formula & symmetry & functional & result \\
\hline
Mn$_{12}$Ge$_{4}$N$_{3}$ & P4/m & DFT-r2SCAN & N 2p electron count per atom (filled states) 4.4; barycentre of the filled part of the N 2p band referenced to the Fermi energy -5.95 eV \\
InMg$_{2}$Sr$_{6}$ & Fmmm & DFT-r2SCAN & In 5s electron count per atom (filled states) 1.7; barycentre of the filled part of the In 5s band referenced to the Fermi energy -5.08 eV; In 5p electron count per atom (filled states) 3.6; barycentre of the filled part of the In 5p band referenced to the Fermi energy -1.04 eV \\
PdCo$_{2}$La$_{6}$ & P-31m & r2SCAN+rVV10 & Pd 4d electron count per atom (filled states) 9.1; barycentre of the filled part of the Pd 4d band referenced to the Fermi energy -3.96 eV \\
NiSr$_{3}$C$_{4}$ & C2/m & DFT-r2SCAN & Ni 3d electron count per atom (filled states) 8.9; barycentre of the filled part of the Ni 3d band referenced to the Fermi energy -2.30 eV; C 2p electron count per atom (filled states) 3.5; barycentre of the filled part of the C 2p band referenced to the Fermi energy -4.86 eV \\
CeLiKS$_{3}$ & P2$_{1}$/m & r2SCAN+rVV10 & K 3p electron count per atom (filled states) 6.0; barycentre of the filled part of the K 3p band referenced to the valence band edge E$_{v}$ -12.54 eV; Ce 5d electron count per atom (filled states) 2.2; Ce 4f electron count per atom (filled states) 1.0; barycentre of the filled part of the Ce 4f band referenced to the valence band edge E$_{v}$ -0.61 eV; S 3p electron count per atom (filled states) 4.8 \\
V12Ga3Ge & Pmmm & DFT-r2SCAN & V 3d electron count per atom (filled states) 4.0; barycentre of the filled part of the V 3d band referenced to the Fermi energy -1.48 eV; Ga 4s electron count per atom (filled states) 1.2; barycentre of the filled part of the Ga 4s band referenced to the Fermi energy -7.32 eV; Ga 4p electron count per atom (filled states) 2.7; barycentre of the filled part of the Ga 4p band referenced to the Fermi energy -2.86 eV \\
Ni$_{2}$LuLaSi$_{4}$ & Amm2 & DFT-r2SCAN & Lu 4f electron count per atom (filled states) 14; barycentre of the filled part of the Lu 4f band referenced to the Fermi energy -5.05 eV; Ni 3d electron count per atom (filled states) 8.9; barycentre of the filled part of the Ni 3d band referenced to the Fermi energy -2.59 eV; Si 3p electron count per atom (filled states) 2.9; barycentre of the filled part of the Si 3p band referenced to the Fermi energy -3.71 eV \\
Nb2Ru3In2 & R-3m & DFT-r2SCAN & In 5p electron count per atom (filled states) 2.1; barycentre of the filled part of the In 5p band referenced to the Fermi energy -3.09 eV \\